Calculated properties

Crystal, Case, Method, "min. d(N–W), adsorbate N to surface W [Å]"
"NH3 adsorbed on W(110), with half a layer of O in threefold hollows (2×1)", "coverage 0.88 per nm², intact", vdW-DF2, 2.38